| formula | space group | method | calculated energy gap [eV] |
|---|---|---|---|
| AuHg8As15 | Cm | DFT-HSE06 | 0.00 |
| CaTi(BO3)2 | #148 | DFT-HSE06 | 4.97 |